DFT results

Task: estimate the HSE06 on r²SCAN geometries result for an O atom (bonded to 2 Ga and 1 Zn; 3.23 Å from the defect) at an O vacancy (charge +2; the missing O was bonded to 1 In, 1 Ga and 2 Zn; nearest metals Zn at 2.2 Å, In at 2.5 Å, Ga at 2.7 Å, Zn at 3.0 Å and In at 3.5 Å) in InGaZnO<sub>4</sub> (amorphous, quench rate = 3 K/ps) (remark: such values missed their lab check; a learned potential made the glass; includes a lasting rearrangement of the glass).
Answer: ¹⁷O C_Q -4.89 MHz

Task: estimate the HSE06 (partly with r²SCAN force constants) + T-matrix and Boltzmann transport result for tungsten replacing aluminum (W<sub>Al</sub>) in AlN (direction-averaged, q = +3, n<sub>def</sub> = 1e20 cm⁻³, carrier-phonon scattering not included) (remark: the same calculation in r2SCAN missed its lab check on dopants that give free carriers; the defect's scattering is probably a little low).
Answer: κ<sub>lat</sub> at 300 K with the defect modeled as a pure force-constant perturbation 202 W/m-K

Task: estimate the HSE06 on r²SCAN+rVV10 geometries result for h-BN-like ZnO with 33.3% Mg substitution on the cation sublattice, layers constrained to be planar (cell and ions relaxed to zero stress, single Zn<sub>32</sub>Mg<sub>16</sub>O<sub>48</sub> SQS cell) (remark: not checked against measurements).
Answer: highest occupied level relative to that of the wurtzite phase, aligned at the anions 0.30 eV and CBM offset from the wurtzite phase with alignment at the anions 0.12 eV

Q: What does HSE06 give for chlorine substituting for oxygen in amorphous indium zinc oxide with In:Zn = 1:2 (on a fourfold-coordinated O site with Zn (1.95, 2.03 Å) and In (2.12, 2.51 Å) neighbors in the defect-free host) (remark: a learned potential made the glass; not checked against measurements; one site in one model; includes a lasting rearrangement of the glass)?
A: The E<sub>c</sub> − ε(+/−) is -0.88 eV.

Task: estimate the rev-vdW-DF2 result for Zn(acac) adsorbed on Ru(0001) (acac: acetylacetonate).
Answer: Bader charge on the adsorbate (net) -0.41 e, ΔΦ (after minus before adsorption) at one adsorbate per 1.02 nm² -1.34 eV and highest harmonic vibrational frequency of the adsorbate 3061 1/cm

Task: estimate the harmonic transition-state theory on RPBE//rev-vdW-DF2 result for the reaction SiH3Cl* → SiH3* + Cl* on Si-terminated C54-TiSi2(111) precovered with 10.3 Cl per nm² (1.36 nm² cell) (remark: the surface itself rearranges; the layer rearranges into a lower form than its reference; the layer has a lower arrangement that the search missed; the barrier may be too high, as the path starts above the reactants' lowest state; counts from the reactant's rearranged layer; the top may be too high, as its layer is in a higher form than the reactant's; may include a further rebuilding of the surface).
Answer: log10 of the reverse rate constant in s⁻¹ at 300 °C, per site at unit coverages -1.7

Q: What does ωB97M-V//ωB97X-D3(BJ) give for the gas-phase dissociative electron attachment e⁻ + TaCl3(OMe) → TaCl2(OMe) + Cl⁻ (remark: not checked against measurements; spin-contaminated)?
A: The 0 K thermochemical threshold energy is 0.63 eV.

Task: estimate the r2SCAN result for Al-terminated θ-CuAl2(110) roughened by 0.5 monolayer of its own atoms on random lattice sites (mean of 2 samples, cut with its top layer 1.35 Å above the next (Al) layer, termination variant 1, 163 Å² surface cell) (remark: not checked against measurements).
Answer: share of surface-reflected electrons that conserve k∥ 0.28 and interband reflection fraction for electrons 0.49